Simulation summary

uncovered (111) face of platinum, surface Pt atom (bonded to 9 Pt, and to C of the adsorbate; 0.1 Å above the adsorbate-free surface's top heavy atom) beside the adsorbed product of the step OMe* → H2C=O* + H* (earlier: OMe is adsorbed alone), adsorbed at a surface density of 0.94 × 10¹⁴ per cm² by r2SCAN ΔSCF on r2SCAN+rVV10 geometries (remark: the program warned about the relaxation's electronic state; the product may have lower forms) => Pt 4f7/2 binding energy (referenced to the Fermi level, calibrated to one measured line) 71.45 eV, platinum 4f7/2 core-electron binding energy shift (ΔCEBE) from the same level in the substrate 0.39 eV, Pt 4f7/2 CLS in the initial-state approximation, relative to the substrate peak -0.08 eV, final-state (screening) contribution to the Pt 4f7/2 binding energy shift from the substrate line 0.47 eV